Simulation summary

PBE run on AlCu [R-3m, no. 166], (10-10) slab, 4.8 Å thick layer finished: electronic density of states near the Fermi level (within about 0.2 eV) = 0.386 states/eV per atom
PBEsol run on manganese arsenide (MnAs) [Pnma, no. 62], (0 0 1) slab, 6.0 Å thick layer finished: electronic density of states near the Fermi level (within about 0.2 eV) = 0.769 states/eV per atom, spin polarization near the Fermi level = -32.15 %, largest local magnetic moment (spin contribution) = 2.757 μB
PBE run on La2Ni2In [P4/mbm], (100) surface, 7.5 Å film finished: electronic density of states near the Fermi level (within about 0.2 eV) = 0.696 states/eV per atom
r²SCAN run on PtAu [P-6m2] finished: electronic density of states near the Fermi level (within about 0.2 eV) = 0.467 states/eV per atom, average electron speed at the Fermi level = 7.930 10⁵ m/s
PBE run on ZrTi3VN5 [I4mm, no. 107] finished: electronic density of states near the Fermi level (within about 0.2 eV) = 0.519 states/eV per atom, spin polarization near the Fermi level = 12.39 %, largest local magnetic moment (spin contribution) = 0.562 μB
PBE+D3(BJ) run on TaMoS4 [C2/m, no. 12], isolated sheet, 1L finished: electronic density of states near the Fermi level (within about 0.2 eV) = 0.470 states/eV per atom
PBEsol run on L12 LaPd3 [Pm-3m, no. 221], (1 1 1) slab, 4.8 Å thick layer finished: electronic density of states near the Fermi level (within about 0.2 eV) = 0.334 states/eV per atom
PBE run on AuInSn, (110) film, about 9 Å thick, with Ag for the outermost In (remark: doubtful) finished: electronic density of states near the Fermi level (within about 0.2 eV) = 0.314 states/eV per atom
PBE+D3(BJ) run on VSnS3Se [Cm, no. 8], isolated sheet, 2-layer finished: electronic density of states near the Fermi level (within about 0.2 eV) = 0.465 states/eV per atom, spin polarization near the Fermi level = 58.19 %, largest local magnetic moment (spin contribution) = 0.919 μB
r²SCAN run on AgCuSn [I4/mmm, no. 139], (0 0 1) slab, 6.4 Å thick layer (remark: doubtful: the k-mesh, or the interpolation on it, may be too coarse) finished: electronic density of states near the Fermi level (within about 0.2 eV) = 0.222 states/eV per atom
LDA+SOC run on NaBi [P4/mmm, no. 123], (1 0 1) slab, 11.3 Å thick layer (remark: doubtful) finished: electronic density of states near the Fermi level (within about 0.2 eV) = 0.385 states/eV per atom
PBEsol run on potassium metal (K), thin film exposing the (0001) face, ≈8 Å thick, K → Cs substitution at the outermost K sites finished: electronic density of states near the Fermi level (within about 0.2 eV) = 1.234 states/eV per atom
rev-vdW-DF2 run on iron(II) selenide (FeSe) [P4/nmm, no. 129] (remark: doubtful) finished: electronic density of states near the Fermi level (within about 0.2 eV) = 0.754 states/eV per atom, average electron speed at the Fermi level = 2.446 10⁵ m/s
r²SCAN run on elemental silver (Ag) [R-3m, no. 166] finished: electronic density of states near the Fermi level (within about 0.2 eV) = 0.265 states/eV per atom, average electron speed at the Fermi level = 14.01 10⁵ m/s
r²SCAN run on Ru2NiSi6 [Immm, no. 71], (1 0 0) slab, 5.8 Å thick layer finished: electronic density of states near the Fermi level (within about 0.2 eV) = 0.401 states/eV per atom
PBE run on FeTaN2 [P-6m2, no. 187], (11-20) slab, 8.8 Å thick layer finished: electronic density of states near the Fermi level (within about 0.2 eV) = 0.456 states/eV per atom, spin polarization near the Fermi level = -50.28 %, largest local magnetic moment (spin contribution) = 2.608 μB